Computed values

crystal & case & theory & remark & result \\
\hline
polar orthorhombic (Pca21) HfO2 with Ce on 12.5% of the cation sites, with the dopants filling adjacent cation planes in turn, normal to the polar phase's c axis & stress-free, Hf28Ce4O64 cell, uniform polarization reversal through the tetragonal structure & r2SCAN+rVV10 & - & mean travel of the anions relative to the cations 0.535 Å; effective charge of an anion over its travel -1.94 e \\
O in the asymmetric (9 $\bar{5}$ $\bar{4}$ $\bar{3}$)/($\bar{3}$ 8 $\bar{5}$ $\bar{7}$) boundary of a 77°-misoriented hcp Ru bicrystal & minimum-energy arrangement found, solute density 4.35 atoms nm⁻² & r²SCAN & - & shortest O-Ru distance 1.95 Å; mean Bader charge of the O solute atoms -0.94 e; mean Voronoi volume of the O solute atoms 10.7 Å³ \\
AsGa & interstitial N (N$_\text{i}$) & r2SCAN with HSE06 band edges & a lower state may be missing & highest stable charge 1 e; lowest stable charge -1 e \\
gas-phase reaction ZnMe(CF3) → Zn(CF3) + Me & - & ωB97M-V//PBE0-D3(BJ) & this method missed its lab check & bond dissociation enthalpy at 298 K 313.5 kJ/mol; Gibbs energy of reaction at 298 K and 1 bar 269 kJ/mol; Gibbs energy of reaction at 500 K and 1 bar 237 kJ/mol; Gibbs energy of reaction at 700 K and 1 bar 205 kJ/mol \\